| Compound | Theory | Remark | Result |
|---|---|---|---|
| NiAs on diamond(001) | r2SCAN with HSE06 band edges | this method failed its lab check | Schottky barrier to the conduction band 4.55 eV; Schottky barrier to the valence band 0.74 eV |
| AlSb0.3125As0.6875/AlSb0.5625As0.4375 heterostructure, coherently strained to (001)-oriented InP | HSE06 + spin-orbit coupling | - | conduction-band offset (second layer minus the first layer) 0.126 eV; valence-band offset (first layer minus the second layer) -0.169 eV; calculated E_g(first layer) 1.523 eV; calculated E_g(second layer) 1.480 eV |
| Ti (0001)/rock salt-structured SrO (001) interface | r2SCAN+rVV10 | - | vertical distance across the interface 2.38 Å |
| Tl (0001)/wolframite-structured MgWO4 (010) interface | r2SCAN+rVV10 with HSE06 band edges | - | Schottky barrier to the conduction band 0.52 eV |
| Bi(0001) on AlF3(01−12) (rhombohedral trifluoride structure) | r2SCAN+rVV10 with HSE06 band edges | - | Schottky barrier to the conduction band 2.11 eV |
| Pd2Ge in contact with GaN (10-10) | r2SCAN with HSE06 band edges | this method failed its lab check | Schottky barrier to the conduction band 1.25 eV; Schottky barrier to the valence band 1.91 eV |
| cubic MgAg (100)/tetragonal ZrO2 (001) interface | r2SCAN+rVV10 with HSE06 band edges | this method failed a lab check: a barrier's change between two metals on one substrate | Schottky barrier to the conduction band 0.63 eV; Schottky barrier to the valence band 5.07 eV |
| Pd (111)/K2NiF4-structured Sr2TiO4 (001) interface | r2SCAN+rVV10 | - | vertical distance across the interface 2.46 Å |